DFT (PBEsol) run on MgHg2 (space group I4/mmm), (100) slab, 3.9 Å film finished: vacuum work function = 3.91 eV
r2SCAN meta-GGA run on D022 TaAl3 (space group I4/mmm), (100) surface, 7.7 Å film finished: vacuum work function = 4.37 eV; vs experimental value: TaAl3 (phase not stated): work function = 3 eV (1500 K, approximate)
r2SCAN meta-GGA run on P, Sn substituting for P in a sheet, 1 in 32 (remark: doubtful) finished: vacuum work function = 6.03 eV
r2SCAN meta-GGA run on V2AlC MAX phase, (10-10) slab, 12.5 Å film finished: vacuum work function = 3.89 eV
r2SCAN meta-GGA run on merenskyite (PdTe2), (11-20) slab, 4.0 Å film finished: vacuum work function = 4.20 eV
DFT (PBE) run on CaMg, (11-20) surface slab, about 7 Å thick ({110} on the underlying cubic axes), with La for the outermost Ca finished: vacuum work function = 2.70 eV
DFT (PBE) run on RuIr (space group R-3m), (11-20) slab, 9.4 Å film finished: vacuum work function = 4.71 eV
DFT-LDA run on C, P at a substitutional site in a sheet, 12.5% P (remark: doubtful) finished: vacuum work function = 4.57 eV
rev-vdW-DF2 run on FeB-type HfSi (space group Pnma), (010) slab, 5.6 Å film finished: vacuum work function = 4.05 eV
DFT (PBEsol) run on TaWN2 (space group Imm2), (100) surface, 4.3 Å film finished: vacuum work function = 4.13 eV
DFT (PBEsol) run on Ru2NiAl3 (space group Cmmm), (010) surface, 6.2 Å film finished: vacuum work function = 4.87 eV
DFT (PBEsol) run on TaN, (11-20) film, about 9 Å thick, with V for the outermost Ta finished: vacuum work function = 4.14 eV
DFT (PBE) run on SbVTe4 (space group Pmn21), (100) surface, 7.2 Å film finished: vacuum work function = 4.63 eV
r2SCAN meta-GGA run on ReSTe (space group F-43m), (001) surface, 15.1 Å film finished: vacuum work function = 4.77 eV
DFT (PBEsol) run on S (space group Pm-3m), (001) slab, 10.2 Å film (remark: doubtful: the cells may differ in a second way, such as a distortion that only some of them made, so their differences needn't come from the stated change) finished: vacuum work function = 5.49 eV; vs experimental value: S (Fddd): work function = 5.4 eV
DFT (PBEsol) run on NbAs (space group I41md), (100) slab, 6.9 Å film finished: vacuum work function = 4.65 eV
MS2 run on HfTiSe4, Cl-on-Se substitution (next to 2 Hf and 1 Ti) in a sheet, 12.5% Cl (remark: doubtful) finished: vacuum work function = 4.95 eV
DFT (PBEsol) run on ZrMoN2 (space group P-6m2), (11-20) slab, 6.0 Å film finished: vacuum work function = 3.69 eV
DFT (PBE) run on TiMoN2 (space group P-6m2), (11-20) surface, 5.7 Å film finished: vacuum work function = 4.00 eV
DFT (PBE) run on B31 MnP, (100) slab, 10.4 Å film finished: vacuum work function = 4.86 eV
DFT (PBE) run on ZrTiSi2 (space group Pmc21), (010) slab, 10.3 Å film finished: vacuum work function = 3.74 eV
DFT (PBEsol) run on RuCo2 (space group C2/m), (100) slab, 9.0 Å film finished: vacuum work function = 4.62 eV
DFT (PBEsol) run on NbWSi4 (space group C2/m), (100) slab, 8.0 Å film finished: vacuum work function = 4.29 eV
rVV10 run on TaGe2 (space group P6222), (0001) slab, 4.5 Å film finished: vacuum work function = 4.46 eV